Computed values

Crystal & Case & Functional & Remark & C_Q (e²qQ/h) of ¹⁷O [MHz] \\
\hline
amorphous In-Ga-Zn oxide (In:Ga:Zn = 3:1:1) & O atom (bonded to 3 In and 1 Ga; 3.73 Å from the defect) at an O vacancy holding one H (charge -1; as H on metal; the missing O was bonded to 2 In and 2 Zn; nearest metals Ga at 1.6 Å, In at 1.6 Å, Zn at 2.1 Å, Ga at 3.2 Å and Zn at 3.4 Å) & HSE06 on r2SCAN geometries & such values missed their lab check; a learned potential made the glass; it may ionize in a larger cell; metals trap two of the electrons, and in HSE06 such forms are almost never as stable as charge +1 & 3.57 \\